First-principles data

| Compound | Space group | Case | Theory | Remark | Result | expt. |
|---|---|---|---|---|---|---|
| marcasite-type RuAs2 | Pnnm | - | HSE06 | - | calculated band gap 0.95 eV | optical gap = 0.8 eV (powder, 295 K, approximate, diffuse reflectance) |
| YKGeS₄ | #4 | - | GLLB-SC | - | calculated excess of the least direct gap over the band gap in GLLB-SC 0.00 eV | - |
| Hf₃SiN₂ | #194 | - | r2SCAN | - | density 11.99 g/cm³; energy above competing phases 149 meV/atom; cohesive energy 6.97 eV/atom; states at Fermi level 0.27 per eV per atom | - |
| SrSc2O4 | Pnma | - | Boltzmann equation in r²SCAN | - | share of the lattice thermal conductivity that is tunnelling between modes at 300 K by the Boltzmann equation in r2SCAN 7.43 %; ratio of the best direction's lattice thermal conductivity to the worst's at 300 K by the Boltzmann equation in r2SCAN 2.26; lattice thermal conductivity in its worst direction at 300 K by the Boltzmann equation in r2SCAN 4.91 W/(m K); mean width of the phonons, as a share of their frequency, at 300 K by the Boltzmann equation in r2SCAN 1.76 %; mean lattice thermal conductivity at 300 K by the Boltzmann equation in r2SCAN 7.15 W/(m K); mean lattice thermal conductivity in r2SCAN at 300 K in grains of 20 nm 3.49 W/(m K) | - |
| SrCaC₂O₆ | #26 | - | Boltzmann equation in r²SCAN | - | share of the lattice thermal conductivity that is tunnelling between modes at 300 K by the Boltzmann equation in r2SCAN 29.73 %; ratio of the best direction's lattice thermal conductivity to the worst's at 300 K by the Boltzmann equation in r2SCAN 1.31; lattice thermal conductivity in its worst direction at 300 K by the Boltzmann equation in r2SCAN 1.23 W/(m K); mean width of the phonons, as a share of their frequency, at 300 K by the Boltzmann equation in r2SCAN 4.87 %; mean lattice thermal conductivity in r2SCAN at 300 K 1.47 W/(m K) | - |
| In₂Ba₂Se₅ | #61 | - | r²SCAN+rVV10 | - | bulk modulus 33 GPa | - |
| As2Se | P-3m1 | - | r²SCAN+D4 | only rough, in a semimetal | ratio of the second-greatest to the greatest of the three principal plasma energies 1 | - |
| TaCaB₄ | #55 | - | r2SCAN | - | shear modulus 153 GPa; Young's modulus 360 GPa | - |
| InCu₄Mn | #186 | (101̄2) slab | r2SCAN | - | surface energy 1.55 J/m² | - |
| BeRuMo | #62 | - | r²SCAN+rVV10 | - | net moment 0.00 μB per atom | - |
| NaCuNiSnO4 | P2/m | - | r2SCAN | - | volume 11.6 Å³ per atom | - |
| Li2Si2O5 | Ccc2 | temperature: 300, mass of: Si, mass: 72.6 | Boltzmann equation in the hybrid HSE06, with Si's mass set to 72.6 | - | mean lattice thermal conductivity at 300 K by the Boltzmann equation in HSE06, with one element's mass changed 8.34 W/(m K); lattice thermal conductivity in its best direction at 300 K by the Boltzmann equation in HSE06, with one element's mass changed 10.92 W/(m K); lattice thermal conductivity in its worst direction at 300 K by the Boltzmann equation in HSE06, with one element's mass changed 6.24 W/(m K); ratio of the best direction's lattice thermal conductivity to the worst's at 300 K by the Boltzmann equation in HSE06, with one element's mass changed 1.75; mean lattice thermal conductivity with one isotope of each element at 300 K by the Boltzmann equation in HSE06, with one element's mass changed 8.40 W/(m K); mean width of the phonons, as a share of their frequency, at 300 K by the Boltzmann equation in HSE06, with one element's mass changed 1.82 % | - |
| Al₂Ga₂Sb₂O₉ | #55 | temperature: 300 | HSE06 | - | lattice thermal conductivity along c at 300 K by the Boltzmann equation in HSE06 6.37 W/(m K) | - |
| LiCrVO4 | Imma | - | r²SCAN+U | - | density 4.10 g/cm³; energy above competing phases 23 meV/atom | - |
| SnZr₂Y | #63 | - | r²SCAN+rVV10 | - | energy of formation -0.56 eV per atom | - |
| Nb₃Ti₂B₆ | #65 | - | r2SCAN | - | volume 10.5 Å³ per atom | - |
| Ca₃NF₃ | #221 | - | BSE on r²SCAN | - | linear dichroism of the N K edge 0.00 Mb; depth of the N K edge's first peak under the conduction band by the Bethe-Salpeter equation 0.1 eV | - |
| EuGd2Te4 | Pnma | temperature: 300 | Boltzmann equation in PET-OMat, on a structure that the potential relaxed and DFT didn't | without scattering by spins | mean lattice thermal conductivity at 300 K by the Boltzmann equation in a learned potential 0.59 W/(m K); lattice thermal conductivity in its best direction at 300 K by the Boltzmann equation in a learned potential 0.91 W/(m K); lattice thermal conductivity in its worst direction at 300 K by the Boltzmann equation in a learned potential 0.32 W/(m K); ratio of the best direction's lattice thermal conductivity to the worst's at 300 K by the Boltzmann equation in a learned potential 2.84; mean lattice thermal conductivity with one isotope of each element at 300 K by the Boltzmann equation in a learned potential 0.59 W/(m K); lattice thermal conductivity along a at 300 K by the Boltzmann equation in a learned potential 0.32 W/(m K) | - |
| Cd₂Hg₂MgTe₅ | #119 | - | r²SCAN+rVV10 | - | net moment 0.00 μB per atom | - |
| RbNi4As3 | P4/mmm | - | r²SCAN+rVV10 | - | width of the hyperbolic range of photon energy 0.62 eV; chroma C* 17; lightness L* 79; redness a* 1; yellowness b* 17; least plasma energy over polarisations 0.74 eV | - |
| sodium silicide | #15 | - | Boltzmann equation in r²SCAN | - | share of the lattice thermal conductivity that is tunnelling between modes at 300 K by the Boltzmann equation in r2SCAN 45.00 %; ratio of the best direction's lattice thermal conductivity to the worst's at 300 K by the Boltzmann equation in r2SCAN 1.55; lattice thermal conductivity in its worst direction at 300 K by the Boltzmann equation in r2SCAN 0.60 W/(m K); mean width of the phonons, as a share of their frequency, in r2SCAN at 300 K 7.7 %; mean lattice thermal conductivity in r2SCAN at 300 K 0.73 W/(m K) | - |
| CdAg₂SiS₄ | #121 | - | r²SCANh | - | static permittivity 8.5 | - |
| PdCoAs₄ | #10 | - | r2SCAN | - | net moment 0.00 μB per atom | - |
| neodymium(III) sulfide | #62 | - | r2SCAN | - | volume 23.9 Å³ per atom | - |
| Ba₃Si₂As₄ | #15 | - | HSE06 | - | calculated least direct gap 1.45 eV; calculated band gap with spin-orbit coupling 1.35 eV | - |
| Ge₂VO₆ | #136 | element: Ge | harmonic phonons in HSE06 (with PBEsol+U's Born charges) | - | lowest optical phonon at Γ (negative if imaginary) by HSE06 156 cm⁻¹; highest phonon at Γ without the LO shift by HSE06 854 cm⁻¹; lowest phonon among the waves that double the cell (negative if imaginary) by HSE06 93 cm⁻¹; most imaginary phonon (negative, or 0 if there is none) by HSE06 0 cm⁻¹; top of the phonon spectrum by HSE06 856 cm⁻¹; mean phonon frequency by HSE06 446 cm⁻¹ | - |
| RuMo₂Nb₃ | #164 | - | r2SCAN | - | width of the hyperbolic range of photon energy 0.00 eV; chroma C* 4; lightness L* 83.8; redness a* 0.00; yellowness b* 4; least plasma energy over polarisations 5.95 eV | - |
| SnGa₂O₄ | #40 | - | TASK | - | calculated excess of the least direct gap over the band gap in TASK 0.04 eV | - |
| tungsten digermanide | #62 | (103) slab | r2SCAN | - | work function 4.60 eV | - |
| ordered ZnTe₀.₅S₀.₅ | #8 | - | HSEsol | - | static permittivity 9.4 | - |
| Ba2Mn2Sb2O | P63/mmc | - | r²SCAN+rVV10 | - | net moment 0.00 μB per atom | - |
| Cu₂PrSi₂ | #139 | - | r²SCAN+rVV10, from the optical spectrum | - | plasma energy of the free electrons 5.30 eV | - |